First-principles data

| Crystal | Space group | System | Method | Result |
|---|---|---|---|---|
| ZrTiN2 | R-3m | Hf replacing Ti (HfTi), doped with 25% hafnium | GGA-PBE | D(E) averaged from about 0.4 eV below to about 0.4 eV above E_F 0.374 states/eV per atom |
| MoNbSe4 | P-6m2 | Fe substituting for Mo, 1 in 4 | rev-vdW-DF2 | D(E) averaged from about 0.4 eV below to about 0.4 eV above E_F 0.551 states/eV per atom; spin polarisation near the Fermi level 12.76 %; total spin magnetic moment of the cell 1.419 μB; maximum local spin moment 1.416 μB |